Computed values

Within RPBE//r2SCAN+rVV10, the removal of one surface atom as SiCl2(g) on Si(111) terminated with 1 ML Cl (one per top Si atom) and carrying an extra 6.9 Cl/nm² (surface unit cell of 1.15 nm²) (remark: not checked against measurements; a rebuilt layer, which a real surface needn't reach; an upper bound) is found to have a removal energy of the most easily removed site found, with surface species providing any ligands of 0.95 eV. The removal of one surface atom as H2O(g) on amorphous HfO2 with 6.7 OH per nm², after adsorbing 5.0 HF per nm² (1.20 nm² cell) was studied in r2SCAN+rVV10 (remark: not checked against measurements; a rebuilt layer, which a real surface needn't reach; an upper bound; one patch of a glass that a learned potential made), where its removal energy of the most easily removed site found, with surface species providing any ligands equals 0.89 eV. Within rev-vdW-DF2//r2SCAN+rVV10, the removal of one surface atom as Cu(g) on Cu(110) + 8.4 H/nm² (adsorbed on the bare surface) (surface unit cell of 0.72 nm²) (remark: not checked against measurements; an upper bound) is found to have a removal energy of the most easily removed site found, with surface species providing any ligands of 3.79 eV. Within RPBE//r2SCAN+rVV10, the removal of one surface atom as AlO(g) on initially bare Al(111), after adsorbing 29.0 O per nm² (0.83 nm² cell) (remark: not checked against measurements; a rebuilt layer, which a real surface needn't reach; an upper bound) is found to have a removal energy of the most easily removed site found, with surface species providing any ligands of 6.47 eV.